Computed values

MnK₂Cl₄Br₂ (space group I4/mmm, #139) (ε_biax = +2.4% in the (001) plane, all other strains zero) was studied in r²SCAN+SOC, where its maximum local spin moment equals 3.142 Bohr magnetons and its maximum absolute m_orb over all atomic sites equals 0.004 Bohr magnetons.